DFT results

bare Cu(111), reaction TiBr4 → TiBr3* + Br* at a full inhibitor layer of aniline (bound by aniline → C6H6N* + ½ H2; 5.4 per nm²), 1.48 nm² cell by optB88-vdW//r2SCAN+rVV10 (remark: not checked against measurements; a surface atom is drawn up, over an unknown barrier; the inhibitors move aside, over an unknown barrier; the top may be a constrained point on the way into the layer; the top of the way in, as none of the reaction's own was located) -> energy of the transition state with respect to the separated reactants 2.52 eV, ΔETS, inhibited minus uninhibited surface, each at its best site 3.73 eV
Ru(0001) (clean surface), reaction Ru(acac)3 → Ru(acac)2* + acac* (Ru(acac)3 = tris(acetylacetonato)ruthenium) at a full inhibitor layer of aniline (bound by aniline → C6H6N* + ½ H2; 1.9 per nm²), 1.57 nm² surface unit cell by optB88-vdW//r2SCAN+rVV10 (remark: not checked against measurements; an unconfirmed saddle; its electronic state is in doubt) -> energy of the transition state with respect to the separated reactants 0.28 eV, reaction barrier from the adsorbed state 1.55 eV, ΔETS, inhibited minus uninhibited surface, each at its best site 3.19 eV
amorphous MoO3 with 4.1 OH per nm² (a model of molybdenum's native oxide), reaction [C2H3O2]* + MoCl5 → Cl* + [C2H3O2]MoCl4* at a full inhibitor layer of acetic acid (bound by AcOH + OH* → C2H3O2* + H2O; 4.1 per nm²), 1.46 nm² cell by r2SCAN+rVV10 (remark: not checked against measurements; a structure isn't fully relaxed; from a constrained structure, not a true saddle; one patch of a glass that a learned potential made; the reference layer relaxed to a lower form) -> energy of the transition state with respect to the separated reactants 0.03 eV, reaction barrier from the adsorbed state 1.10 eV
O-covered TiN(111) (1 ML O in the sites the next N layer would occupy), 1/3 of the O carrying H, reaction O-H* + Ru(cymene)(chd) → O-Ru(chd)(cymene·H)* (Ru(cymene)(chd) = (1,3-cyclohexadiene)(p-cymene)ruthenium), 0.93 nm² surface unit cell by r2SCAN+rVV10 (remark: this method missed its lab check on barriers; from a constrained structure, not a true saddle) -> energy of the transition state with respect to the separated reactants 0.00 eV
a-SiO2 with an OH site density of 4.1 sites/nm², reaction O-H* + HfCl4 → O-HfCl3* + HCl at a full inhibitor layer of phenol (bound by phenol + OH* → C6H5O* + H2O; 4.1 per nm²), less one molecule per cell,, 1.45 nm² surface unit cell by rev-vdW-DF2//r2SCAN+rVV10 (remark: not checked against measurements; one patch of a glass that a learned potential made; the slab has a lower form) -> energy of the transition state with respect to the separated reactants 0.90 eV, reaction barrier from the adsorbed state 1.42 eV, ΔETS, inhibited minus uninhibited surface, each at its best site 1.36 eV, adsorbed-product state energy with respect to the isolated reactants 0.37 eV, ΔE_rxn (separated reactants → separated products) 0.31 eV
a-Al2O3 with an OH site density of 7.2 sites/nm², reaction MoCl5 → MoCl4* + Cl* at a full inhibitor layer of 1,2-ethanedithiol (bound by ethanedithiol + OH* → C2H5S2* + H2O; 2.7 per nm²), 1.11 nm² surface unit cell by rev-vdW-DF2//r2SCAN+rVV10 (remark: not checked against measurements; from a constrained structure, not a true saddle; one patch of a glass that a learned potential made; the slab has a lower form) -> energy of the transition state with respect to the separated reactants -0.04 eV, reaction barrier from the adsorbed state 1.20 eV, ΔETS, inhibited minus uninhibited surface, each at its best site 1.37 eV
W(110) (clean surface), reaction ZrCp(NMe2)3 → C11H22N3Zr* + H* (by C-H scission; ZrCp(NMe2)3 = (cyclopentadienyl)tris(dimethylamido)zirconium) at a full inhibitor layer of (dimethylamino)trimethylsilane (bound by SiMe3(NMe2) → SiC5H14N* + ½ H2; 2.0 per nm²), 1.48 nm² surface unit cell by rev-vdW-DF2//r2SCAN+rVV10 (remark: not checked against measurements) -> energy of the transition state with respect to the separated reactants 0.96 eV, reaction barrier from the adsorbed state 1.63 eV, ΔETS, inhibited minus uninhibited surface, each at its best site 3.92 eV
model ruthenium native oxide, disordered RuO2 on Ru(0001), OH density 3.8 per nm², reaction Ru(tmm)(CO)3 → Ru(tmm)(CO)2* + CO (Ru(tmm)(CO)3 = tricarbonyl(trimethylenemethane)ruthenium) at a full inhibitor layer of butylphosphonic acid (bound by BuPO3H2 + OH* → PC4H10O3* + H2O; 3.8 per nm²), 1.57 nm² surface unit cell by optB88-vdW//r2SCAN+rVV10 (remark: not checked against measurements; from a constrained structure, not a true saddle; its electronic state is in doubt; one patch of a glass that a learned potential made) -> energy of the transition state with respect to the separated reactants 3.39 eV, reaction barrier from the adsorbed state 4.26 eV, ΔETS, inhibited minus uninhibited surface, each at its best site 3.09 eV
Mo(110) (clean surface), reaction AlCl3 → AlCl* + Cl* + Cl* at a full inhibitor layer of butanethiol (bound by BuSH → C4H9S* + ½ H2; 5.9 per nm²), 1.54 nm² surface unit cell by optB88-vdW//r2SCAN+rVV10 (remark: not checked against measurements; from a constrained structure, not a true saddle; the inhibitors move aside, over an unknown barrier; the top may be a constrained point on the way into the layer) -> energy of the transition state with respect to the separated reactants 1.86 eV
amorphous WO3 with an OH density of 4.1 nm⁻², as a model of native W oxide, reaction O-H* + HfCl4 → O-HfCl3* + HCl at a full inhibitor layer of trimethoxy(propyl)silane (bound by Si(nPr)(OMe)3 + H* → SiC5H13O2* + CH4O; 2.0 per nm²), 1.46 nm² surface unit cell by optB88-vdW//r2SCAN+rVV10 (remark: not checked against measurements; a higher saddle may lie on the way; an unconfirmed saddle; one patch of a glass that a learned potential made) -> energy of the transition state with respect to the separated reactants 0.26 eV, reaction barrier from the adsorbed state 1.27 eV, ΔETS, inhibited minus uninhibited surface, each at its best site 1.04 eV
bare Ir(111), reaction RuCp2 → Ru(C5H5)* + C5H5* (RuCp2 = bis(cyclopentadienyl)ruthenium), 1.02 nm² cell by rev-vdW-DF2//r2SCAN+rVV10 (remark: r2SCAN+rVV10 missed its lab check on barriers; from a constrained structure, not a true saddle) -> energy of the transition state with respect to the separated reactants -0.43 eV
uncovered WC(0001) terminated by W, reaction Hf(NEtMe)4 → C12H31HfN4* + H* (by C-H scission; Hf(NEtMe)4 = tetrakis(ethylmethylamido)hafnium), 0.88 nm² surface unit cell by RPBE//r2SCAN+rVV10 (remark: r2SCAN+rVV10 missed its lab check on barriers; crowded by its periodic images) -> energy of the transition state with respect to the separated reactants 0.93 eV